First-principles data

[r²SCAN] Y2Mo3O12 in Pba2, (001) surface, ending in O over Mo and 2 O, from the bulk band edges: CBM depth below vacuum = 5.09 eV
[r²SCAN] CaF2 in Pnma, (001) surface, ending in F over Ca: shift of the outer F atoms toward the vacuum, relative to the slab midplane = 0.03 angstrom
[r²SCAN] CrV2Ge in P4_2/mmc, (101)-oriented surface, outermost layer VCr, subsurface 2 Ge and, on the other side, outermost layer 2 V, subsurface VCr: average surface formation energy = 2.59 J/m^2, half the trace of the mean surface stress tensor (tensile positive) = 0.0 N/m
[r²SCAN] Cr2Ti in Fd-3m, (311)-oriented surface, outermost layer half a plane of Cr, subsurface Ti: work function φ = 4.05 eV
[r²SCAN] Nb1−xMox (x = 0.5) in Im-3m, substitutionally disordered alloy: cell volume per atom = 16.7 A^3/atom
[r²SCAN] AlSc2Si2 in P4/mbm, (110)-oriented surface, outermost layer half a plane of Al, subsurface Sc: shift of the outer Al atoms toward the vacuum, relative to the slab midplane = -0.17 angstrom
[r²SCAN] IrLaGe2 in Cmcm, (110)-oriented surface, outermost layer La, subsurface Ge: mean of the two principal surface stresses (tension positive) = 1.5 N/m
[r²SCAN] Ta2Pr2O7Cl2 in C2/m, (40-1)-oriented surface, outermost layer Cl, subsurface O, from the bulk band edges (remark: 4f levels left out): ionization potential (IP) = 7.35 eV
[HSE06] monoclinic HfO2, F_O-v_Hf associate (remark: the host may rearrange around F_O–v_Hf(+2); a lower state of F_O–v_Hf(+2) may be missing): M_tot (q = +2) = 3 μ_B
[r2SCAN with HSE06 band edges] Mg2SiO4 in P-3m1, N_O, 2d (1/3, 2/3, z) with z = 0.73: number of unpaired electrons in the +1 charge state = 2, number of unpaired electrons in the 0 charge state = 1, number of unpaired electrons in the -1 charge state = 0.00
[HSE06] VAlO4 in I-4, Va_O (remark: further charges may be stable): double donor level (+2/+1) above E_v = 0.04 eV, double donor level (+2/+1) below E_c = 4.98 eV, donor level (+1/0) above E_v = 3.08 eV, donor level (+1/0) below E_c = 1.93 eV, acceptor level (0/-1) above E_v = 5.01 eV, acceptor level (0/-1) below E_c = 0.01 eV
[r²SCAN] cubic Sc2O3, F_O-Mg_Sc associate: metastable acceptor level (0/-1) above E_v = 4.71 eV
[r²SCAN] ZrCaO3 in R-3, (0001)-oriented surface, outermost layer Ca, subsurface 3 O, from the bulk band edges: CBM depth below vacuum = -0.94 eV
[r2SCAN with HSE06 band edges] brownmillerite GaScSr2O5, Ga_Sc, under the most favorable growth conditions for the defect: defect formation energy at the valence band maximum (q = +2) = -0.03 eV, defect formation energy at the valence band maximum (q = +1) = -0.59 eV, defect formation energy at the valence band maximum (q = 0) = 0.02 eV
[r²SCAN] Ru3Nb2Ge2 in R3m, (10-11)-oriented surface, outermost layer Ge, subsurface Ru, Nb, Ru, Ge and Ru, from the bulk band edges: ionization potential (IP) = 4.47 eV
[r2SCAN with HSE06 band edges] NaI3O8 in P-4, Mg_Na, 1c position, (x, y, z) = (0.5, 0.5, 0), μ_i fixed by equilibrium with the crystal's decomposition products: defect formation enthalpy with the Fermi energy at midgap = 1.29 eV